1. near-interface Ge vacancy in SiO2/Si0.75Ge0.25(110) (Si0.75Ge0.25 pseudomorphic to Si), 6.5 Å into the Si0.75Ge0.25 from interface 2, at a site bonded to 1 Ge + 3 Si: HISS (remark: one site in one model; shallow levels aren't counted; includes a wider rearrangement of the stack) stable charge with the Fermi level at the VBM of Si0.75Ge0.25 0.00 e, stable charge with the Fermi level at the CBM of Si0.75Ge0.25 -2 e
2. Ca-doped wurtzite ZnO with Ca on 50% of cation sites, stress-free, one quasi-random Zn24Ca24O48 cell, single domain: DFT-PBEsol (remark: not checked against measurements) elastic constant C11 139 GPa, elastic constant C12 102 GPa, elastic constant C13 80 GPa, elastic constant C33 85 GPa, elastic constant C44 43 GPa
3. anatase TiO2 co-doped with 4 Mg and 8 Sb on Ti sites per 12 formula units, lowest arrangement found, stress-free, space group Cm, the ideal anatase cell's axes a ≤ b, single domain at 0 K and fixed strain: DFT-PBEsol (remark: the same calculation in r2SCAN+rVV10 missed its lab check; the gap is narrow, which makes responses unsure) permittivity between fields of ±1 MV/cm (along a) 10.3, polarization induced by 1 MV/cm (along a) 0.82 μC/cm², energy density stored at 1 MV/cm (along a) 0.41 J/cm³
4. β-Si3N4(0001) with 6.0 NH2 and 6.0 NH per nm², etch step (*N)2SiF2 + HCl(g) + NH3(g) → (*N)SiClF2 + *NH + NH3(g) (HCl breaking the Si-N back bond, with NH3 as the proton's relay; once the site has reacted with 1 HF; the site also has a dative bond to *NH2), 1.50 nm² cell: r²SCAN+rVV10 (remark: this method missed its lab check on barriers; a higher saddle may lie on the way; other bonds change too; the saddle covers only a later part of the step) activation barrier (from the adsorbed state) 2.82 eV, transition-state energy (relative to the separated reactants) 1.11 eV
5. polar o-Hf0.5Zr0.5O2 co-doped on the cation sublattice with Ge (3.12%) and Ce (3.12%), stress-free, one quasi-random Hf15Zr15GeCeO64 cell, uniform polarization reversal with oxygen crossing the cation planes, through Pbcm: r²SCAN+rVV10 volume per cation site (at the transition state) 32.75 Å³, theoretical band gap (at the transition state) 2.39 eV
6. gas-phase dissociative electron attachment e⁻ + BCl3(PMe3) → BCl2(PMe3) + Cl⁻: CCSD(T)//ωB97X-D3(BJ) (remark: not checked against measurements) thermochemical threshold energy at 0 K 1.15 eV
7. Ir substituting for one Ti atom 2.2 Å below the (100) surface of TiN: r²SCAN+rVV10 on rescaled rev-vdW-DF2 geometries (remark: the same calculation in rev-vdW-DF2 missed its lab check on pure metals) substitution energy (Ir taken from solid Ir, Ti returned to solid Ti) 6.64 eV, segregation energy (from the like site 4.2 Å deep, negative if this site is favored) -0.43 eV
8. amorphous phase of In-Ga-Zn-O with 1:4:1 cation stoichiometry, O atom (bonded to 3 Ga at 1.87 to 1.89 Å), defect-free, quenched sample 5: HSE06 on r²SCAN geometries (remark: such values missed their lab check; a learned potential made the glass) quadrupole coupling C_Q of ¹⁷O 6.18 MHz